Simulation summary

Compound  Theory  Remark  Intersite standard deviation of the energy change on filling the oxygen vacancy (per ½F2 consumed, vacant site charge 0, filled site charge +1, εF at the CBM) [eV]  Intersite standard deviation of the energy change on filling the oxygen vacancy (per ½F2 consumed, vacant site charge +2, filled site charge +1, εF at the CBM) [eV]
F_O in a-InGaZnO4 (cooling rate 3 K/ps)  DD-PBE0  a learned potential made the glass; not checked against measurements  0.41  0.71